Calculated properties

We ran DFT (r2SCAN) on Mg2Be2ZrN4 (R-3m) and found that its computed band-gap energy is 1.63 eV.
We ran r2SCAN+U on β-chromic phosphate and found that its heat of formation is -2.47 eV per atom.
We ran r2SCAN+rVV10 on CrSeI (Pmmn) and found that its heat of formation is -0.74 eV per atom.
We ran DFT (r2SCAN) on Gd4Ag15ZnIn4 (R3m) and found that its theoretical density is 9.57 g/cc, its decomposition energy (negative if stable) is 20 meV atom⁻¹, its atomisation energy per atom is 3.16 eV per atom and its Fermi-level density of states is 0.23 per eV per atom.
When In2BiPo2 (P-3m1) is calculated with r2SCAN+rVV10, the shear modulus μ is 11 GPa and the Young's modulus (Y) is 30 GPa.
We ran rev-vdW-DF2 on La2GeI2 (R-3m) and found that its net magnetic moment μ is 0.00 μ_B/atom.
When potassium metathiosilicate (C2/m) is calculated with r2SCAN+rVV10, the theoretical density is 2.11 g/cc, the decomposition energy (negative if stable) is -40 meV atom⁻¹ and the atomisation energy per atom is 3.96 eV per atom.
We ran PBE0 on YAlF6 (Fm-3m) and found that its heat of formation is -4.05 eV per atom.
When Sc6ZnGaO2 (Fm-3m) is calculated with DFT (r2SCAN), the volume per atom is 16.3 Å³ per atom.
We ran DFT (r2SCAN) on Hg-1201 (P4/mmm) and found that its maximum local magnetic moment is 0.48 μB, its magnetization is 0.00 T and its energy advantage of parallel spin alignment over the best alternative arrangement is -52 meV per magnetic atom.
When NiMnF6 (R-3) is calculated with DFT (PBE), the net magnetic moment μ is 0.00 μ_B/atom. Experimentally, it has a saturation moment per atom of 0.569 μB (LiSbF6 type, 4.2 K, magnetization vs 1/H).
We ran r2SCAN+U on Ba2Ni3F12 (P-1) (remark: the magnetic order is undecided) and found that its net magnetic moment μ is 0.24 μ_B/atom.
We ran hybrid DFT (HSE06) on elpasolite Rb2KGaF6 (Fm-3m) and found that its computed band-gap energy is 8.45 eV.
When CsVF3 (P63/mmc) is calculated with DFT (PBE), the net magnetic moment μ is 0.00 μ_B/atom.
We ran r2SCAN+rVV10 on PbEu2SnTe4 (P4/mmm) and found that its maximum local magnetic moment is 6.88 μB, its magnetization is 0.00 T and its energy advantage of parallel spin alignment over the best alternative arrangement is -5 meV per magnetic atom.
We ran vdW-DF-cx on SbAsTeS (P21/m) and found that its net magnetic moment μ is 0.00 μ_B/atom.